{"formula": "second transition state in the aqueous cleavage of the Si-H bond of Si(OSiH3)3-H (a cluster model of silicon's native oxide) by HF2⁻", "case": "3 further explicit waters, etchant at 1 mol/L, associative path; at this point: Si-O breaks", "xc": "ωB97M-V/SMD//B3LYP-D4", "Si(central)–H(leaving) Wiberg index": 0.80, "IAO charge on the central Si atom [e]": 1.62, "IAO charge q(H) of the leaving atom [e]": -0.26}
{"formula": "intermediate in the aqueous oxidation of the Si-H bond of Si(OH)F2-H by H2O2", "case": "3 further explicit waters, etchant at 1 mol/L, multistep oxidation; at this point: adduct", "xc": "ωB97M-V/SMD//B3LYP-D4", "Si(central)–H(leaving) Wiberg index": 0.80, "IAO charge on the central Si atom [e]": 1.73, "IAO charge q(H) of the leaving atom [e]": -0.25}